First-principles data

At the r²SCAN level, a chlorine interstitial (Cl_i) in IrO2 (space group P42/mnm) (other low-energy position, Cl in place of a host O pushed off-site, Cl neighbors Ir ×3 and O ×5, Cl offset 0.38 Å from the nearest regular O lattice site) shows a shortest Cl-Ir distance of 2.18 Å and a shortest Cl-O distance of 2.61 Å.
At the HSE06 on r²SCAN geometries level, an In atom (with a share of the trapped electrons; neighbours O at 2.19, 2.22, 2.28 and 2.42 Å; nearest metal Ga at 2.94 Å; 1.74 Å from the defect) at an O vacancy (charge 0; the missing O was bonded to 3 In; nearest metals In at 1.7 Å, In at 2.0 Å, In at 2.2 Å, In at 3.2 Å and In at 3.3 Å) in amorphous indium-gallium oxide (2:1 In:Ga) (remark: such values missed their lab check, which had only other elements; a learned potential made the glass) shows a quadrupole coupling C_Q of ¹¹⁵In of -243 MHz and a field-gradient asymmetry η of 0.70.
According to HSE, a substitutional carbon impurity at the aluminum site complexed with a substitutional lanthanum impurity at the aluminum site (CAl–LaAl) in α-Al2O3 (charge 0, spin 1/2, about C1 symmetry, nucleus: O with 1 C at 1.34 Å, 2 Al at 1.90 to 2.10 Å and 1 La at 2.19 Å, 1.34 Å from the atom with the most spin) has a net p spin on the atom (in its PAW sphere) of 0.046 electrons.
According to r²SCAN+rVV10, Au(111) + 10.3 O/nm² (adsorbed on the bare surface) (in-plane supercell area: 0.87 nm2) (remark: a rebuilt layer, which a real surface needn't reach) has a mean Bader charge (added O bonded to 3 Au) of -0.84 e and a mean O-Au bond length (added O bonded to 3 Au) of 2.052 Å.
According to ωB97X-D3(BJ), the gas-phase abstraction ScCp2Cl + SiH3 → ScCp2 + SiH3Cl has a reaction entropy at 298 K and 1 bar of 4.0 J/(mol K) and a zero-point contribution to the reaction enthalpy of 1.9 kJ/mol.
At the r²SCAN molecular dynamics level, the recoil ejection of Cl from the surface of Cl/Mo(110) at a coverage of 1.2 atoms/nm² (T = 0 K, cell area A = 0.84 nm², E_recoil = 4.639 eV, outward and ⊥ surface, outermost Cl bound to 3 substrate Mo atoms, single trajectory) shows a rise of the Cl (at 10.36 fs) of 0.51 Å, a rise of the Cl (at 22.64 fs) of 1.04 Å, a rise of the Cl (at 37.2 fs) of 1.57 Å, a rise of the Cl (at 51.69 fs) of 2.01 Å, a rise of the Cl (at 72.54 fs) of 2.54 Å and a rise of the Cl (at 97.24 fs) of 3.08 Å.
According to RPBE//rev-vdW-DF2, CH3CH2I adsorbed on Ir(111) precovered with 4.8 I per nm² (1.03 nm² cell) (remark: the same calculation in rev-vdW-DF2 missed its lab check on clean surfaces) has an adsorption energy (negative if bound) of 0.58 eV and a change in adsorption energy from the clean surface (positive if weaker) of 0.73 eV.
According to r²SCAN, a substitutional zinc impurity at the gallium site complexed with a nitrogen vacancy (ZnGa–VN) in GaN (net magnetization 0 μB (q = +2), 1 μB (q = +1)) (remark: one charge is never the lowest (negative U); such barriers missed their lab check, and real ones can be far lower) has a Marcus capture barrier (electron capture at charge +2) of 0.38 eV, a classical capture barrier from the configuration-coordinate curves (hole capture at charge +1) of 0.06 eV and a Marcus capture barrier (hole capture at charge +1) of 0.06 eV.
According to B3LYP-D4/C-PCM, the fourth intermediate in the aqueous cleavage of the Ge-N bond of GeF3-NHGe(OH)3 (a cluster model of the oxidised surface of a nitride of Ge) by acid hydrolysis with H3O⁺ (3 further explicit waters, etchant at 1 mol/L, associative path; at this point: adduct) has a Ge-N distance (bond to the leaving group) of 2.027 Å.
According to r²SCAN, Ge at the Ru(0001)/β-Si3N4(0001) coincidence interface (solute coverage 1 atom per 1.58 nm², 25:3 coincidence cell, 30° rotation, Si3N4 strained 2.6% and 2.6%) (remark: not checked against measurements; an idealized interface, with no sites tried inside the Si3N4; the fracture surfaces are metastable) has a free-surface segregation energy from a substitutional site in bulk Ru (negative if bound) (solute on the Ru fracture surface) of -1.83 eV.
According to GGA-PBEsol, interstitial zinc (Zn_i) diffusion in zincblende AsB (path: the lowest for long-range travel, charge +2) (remark: not checked against measurements) has a lowest principal value of the saddle's elastic dipole less the ground state's orientation average (positive if it expands the crystal) of -3.0 eV, a middle principal value of the saddle's elastic dipole less the ground state's orientation average (positive if it expands the crystal) of 4.8 eV and a highest principal value of the saddle's elastic dipole less the ground state's orientation average (positive if it expands the crystal) of 4.8 eV.
According to ωB97M-V/SMD//B3LYP-D4, the second transition structure in the aqueous cleavage of the Sc-O bond of ScF2(H2O)-OSc(OH)2(H2O) (a cluster model of Sc2O3) by H2O2 whose O-O bond stays intact (3 further explicit waters, etchant at 1 mol/L, a path on which the metal first binds the new group; at this point: H transfer) has a Sc-O Wiberg bond order (bond to the leaving group) of 0.47, an intrinsic atomic orbital charge on the central Sc of 1.39 e and an intrinsic atomic orbital charge on the leaving O of -0.82 e.